First-principles data

At the r²SCAN+rVV10 level, Zr2CBi2 (R-3m) shows a density of 8.98 g cm⁻³, a signed distance to the hull of all other phases (positive above) of 9 meV/atom, a cohesive energy of the solid of 5.63 eV per atom and a total DOS at the Fermi energy of 0.32 per eV per atom.

At the r²SCAN level, ScAu₂ (I4/mmm) shows a shear modulus G of 52 GPa and a Young's modulus (Y) of 137 GPa.

At the r²SCAN level, Zr₁₅O₂₉(TeO₃) (P1) shows a shear modulus G of 88 GPa and a Young's modulus (Y) of 230 GPa.

At the r²SCAN+rVV10 level, K₃Ag₄Te₄ (Pbam) shows a net magnetization of 0.00 Bohr magnetons per atom.

At the r²SCAN+rVV10 level, the (10-10) surface of NiAs-type NbS (P63/mmc) shows a surface formation energy of 1.14 J m⁻².

According to r²SCAN, Pt₅Ge (C2/m) has an elongation of the Wulff shape of 1.02, a flatness of the equilibrium crystal shape of 1.09, a percentage of total facet area from the dominant form in the equilibrium morphology of 18.6 %, an area-weighted mean surface energy from the Wulff construction of 1.53 J m⁻², an E_form (5 nm NP) of -0.012 eV per atom and an equilibrium morphology sphericity of 0.95.

At the r²SCAN level, a (101̄2)-oriented Sc₂NbN₃ surface (P3̄m1) shows a work function φ of 2.48 eV.

According to r²SCAN, CuMnO₂ (C2/m) has a formation energy from the elements of -1.52 eV per atom.

At the r²SCAN level, ordered Bi₂Te₂.₅S₀.₅ (R3̄m) shows a density of 7.18 g cm⁻³, a signed distance to the hull of all other phases (positive above) of 3 meV/atom and a cohesive energy of the solid of 2.64 eV per atom.

According to r²SCAN, In₃₁GeN₃₂ (Pm3̄m) has an average volume per atom of 12.6 Å3/atom.

At the r²SCAN level, Bi₄Ta₂O₁₁ (P1̄) shows an optical dielectric constant of 5.66, a lowest zone-center optical phonon frequency of 42 cm-1 and a frequency of the highest optical mode at the Γ point (LO–TO splitting included) of 902 cm-1.

At the r²SCAN+rVV10 level, the (310) surface of Sc3SnC (Pm-3m) shows a work function φ of 3.20 eV.

At the r²SCAN level, Lu3TaO7 (C2221) shows a density of 9.68 g cm⁻³, a signed distance to the hull of all other phases (positive above) of 14 meV/atom and a cohesive energy of the solid of 7.37 eV per atom.

According to optB86b-vdW, DyBr2Cl (C2/m) has an average volume per atom of 33.0 Å3/atom.

At the r²SCAN+rVV10 level, a (100)-oriented Pd₄Ag₇Au surface (P1) shows a surface formation energy of 1.40 J m⁻².

At the HSE06 level, AlHf₄N₃ (P6₃/mmc) shows a calculated band-gap energy of 0.00 eV.